r2SCAN on HSE06 geometries gives W on Hf's site next to interstitial O in monoclinic HfO2 (space group P21/c) (charge +1, spin 1/2, about C1 symmetry, nucleus: O with 2 O at 2.03 to 2.25 Å and 3 Hf at 2.11 to 2.36 Å, part of the defect and with the most spin) (remark: this charge is never the stable one) a nuclear quadrupole coupling constant of ¹⁷O of -7.84 MHz and a site spin magnetisation (Voronoi-cell integration) of 0.558 electrons.
PBEsol on r2SCAN geometries gives Ta solute in cubic RuSi (space group Pm-3m) (rich limits from the elemental reference phases or the onset of spontaneous vacancy formation, neglecting secondary compound phases) (remark: the same calculation in r2SCAN missed its lab check; this route is in doubt) an activation energy for Ru-vacancy-mediated diffusion at equilibrium under Ru-rich conditions, referenced to the most stable site of 6.02 eV and an equilibrium activation energy for diffusion by the Ru vacancy mechanism, relative to its most stable site (Si-rich limit) of 4.00 eV.
RPBE-D3(0) on r2SCAN+rVV10 geometries gives single Cl atom on free-standing graphene, V6 pore, 6 rim C–H terminations (one H per rim atom) (remark: barely checked against measurements) a change in adsorption energy from the pristine sheet to the deepest site, negative if more strongly bound of -0.70 eV.
DFT (r2SCAN) predicts that an In atom (bonded to 6 O at 2.06 to 2.30 Å) (the lower in coupling of 2 such) in amorphous In-Ga oxide (In:Ga = 2:1) (defect-free, quenched sample 7) (remark: such values missed their lab check, which had only other elements; a learned potential made the glass) has a ¹¹⁵In nuclear quadrupole coupling constant (C_Q) of -233 MHz and a quadrupolar asymmetry parameter ηQ of 0.58.